DFT results

tantalum hemicarbide (Ta2C) (#164), migration of the fluorine interstitial, in the fastest direction, within the (001) plane, under 1 bar each of HF and H2, as if the solution stayed dilute and no compound formed / r2SCAN + harmonic transition-state theory (remark: not checked against measurements; one saddle of the network is mostly a move of host atoms, with an assumed prefactor) / log10 permeability in atoms/(m·s) at 100 °C: -31.2 / log10 permeability in atoms/(m·s) at 400 °C: -9.6 / log10 permeability in atoms/(m·s) at 800 °C: 0.5
tantalum carbide (TaC) (#225), freestanding 0.63 nm (110) film, 4 atomic layers, 300 K, current along [1-10] / PBEsol on rescaled r2SCAN geometries (remark: not checked against measurements) / width-normalized ballistic conductance: 6.21 G₀/nm / specific ballistic conductance G_b/A: 0.766 ×10¹⁵ S/m² / ballistic conductance per area normalized to the bulk value: 0.708 / conductivity normalised by its bulk value at the same constant τ: 0.467
initially unpassivated silicon (111), 2×2 adatom model with rest atoms, after adsorbing 5.2 chlorine atoms per nm², 1.53 nm² cell / r2SCAN+rVV10 (remark: a rebuilt layer, which a real surface needn't reach) / mean Bader charge before modification of surface Si bonded to 1 Cl of the added atoms: 0.02 e / avg. Bader partial charge, surface Si carrying 1 added Cl, after modification: 0.70 e / mean Si–Si back-bond length before modification, for back bonds that stay intact, surface Si bonded to 1 of the added Cl: 2.389 Å / post-modification average Si–Si back-bond distance (unbroken bonds) at surface Si sites with 1 added Cl: 2.371 Å
amorphous oxide of In and Zn in the atomic ratio 5:1, O atom (bonded to 3 In and 1 Zn; 3.42 Å from the defect) at an O vacancy (charge 0; the missing O was bonded to 3 In; nearest metals In at 1.6 Å, In at 1.7 Å, In at 2.0 Å and In at 3.8 Å) / HSE06 on r2SCAN geometries (remark: such values missed their lab check; a learned potential made the glass) / ¹⁷O C_Q: 2.37 MHz
wurtzite zinc oxide, selenium substituting for oxygen (Se_O), net spin 0 μB at charge +2 and 1 μB at charge +1 / DFT-HSE06 / ε(2+/+) − E_v: 0.29 eV / E_c − ε(2+/+): 2.26 eV
a shorted capacitor of wurtzite Ga0.67Sc0.33N (0001) between Si-ended NiSi2(111) electrodes, 8 cation planes thick, ordered alloy with zigzag chains of the rarer cation, fluorite-type NiSi2 strained to fit the film, abrupt single-domain model / PBEsol with a finer k-mesh on r2SCAN+rVV10 geometries (remark: the same calculation in HSE06 missed its lab check) / n-type SBH (polarization away from the interface): 1.50 eV / electron barrier height for polarization directed toward the interface: 1.38 eV / hole Schottky barrier height with polarization pointing away from the interface: 1.54 eV / p-type SBH (polarization into the interface): 1.66 eV
amorphous In-Ga-Zn oxide (In:Ga:Zn = 4:1:1), O atom (neighbours In at 2.00 Å (which has 5 O), In at 2.12 Å (5 O), In at 2.15 Å (6 O)), defect-free, quenched sample 6, 1 eV broadening, energy scale calibrated to ZnO's measured peak / r2SCAN with a full core hole (remark: such values missed their lab check; a learned potential made the glass) / X-ray absorption onset E_onset at the O K edge (0.25 Mb criterion): 530.92 eV / center of gravity of the O K-edge absorption from 528 to 548 eV: 538.53 eV / O K-edge XANES peak energy (peak 1 of 4): 532.7 eV / absorption peak position E_peak at the O K edge (peak 2 of 4): 535.7 eV / O K-edge absorption peak energy (3rd of 4 peaks): 538.3 eV / O K-edge XANES peak energy (peak 4 of 4): 545.7 eV
a-In–Ga–Zn–O with cation ratio In:Ga:Zn = 1:1:2, Zn atom (bonded to 3 O and 1 H; to 4 O without the defect; 1.89 Å from the defect) at an O vacancy holding one H (charge +1; as H on metal; the missing O was bonded to 1 In, 1 Ga and 2 Zn; nearest metals Ga at 1.8 Å, Zn at 2.2 Å, In at 2.5 Å, Zn at 2.9 Å and Ga at 3.2 Å) / DFT-r2SCAN (remark: such values missed their lab check; a learned potential made the glass) / C_Q (e²qQ/h) of ⁶⁷Zn: 31.5 MHz / electric field gradient asymmetry parameter: 0.66
rhodium silicide (RhSi) (#198), B20 structure, in shear on (001) along [110], other stresses relaxed / DFT-r2SCAN / minimum eigenvalue of the acoustic tensor at 20.1% shear strain: 16.8 GPa
splitting of surface-bound CH3Cl into surface-bound CH3 and one chlorine adatom on the molybdenum/silicon-terminated (110) face of tetragonal MoSi2 / rev-vdW-DF2 (remark: not checked against measurements) / reaction energy with each species adsorbed separately: -1.15 eV
sapphire (alumina), manganese substituting for aluminum (Mn_Al), charge +1, spin 3/2, about C3 symmetry, nucleus: Mn with 6 O at 1.87 to 1.92 Å, part of the defect and with the most spin / r2SCAN on HSE06 geometries (remark: transition-metal guests' couplings missed their lab check; the orbital term is left out, and may be large) / ⁵⁵Mn isotropic hyperfine coupling constant: -106 MHz / ⁵⁵Mn anisotropic hyperfine coupling b (A∥ = a + 2b): 0.76 MHz
Ru2Al3 (#139), vacancy-mediated bismuth diffusion, starting from Bi on Ru's site and a vacancy of Ru, whose lowest pair has Bi moved to Al's site / DFT-r2SCAN (remark: not checked against measurements; an upper bound; activation energies built on it missed their lab check) / in-plane migration barrier, (001) plane: 3.68 eV / upper limit on the migration energy for diffusion in all three dimensions: 7.41 eV / peak energy of the highest impurity–vacancy exchange step, measured from the most strongly bound impurity–vacancy pair: 2.18 eV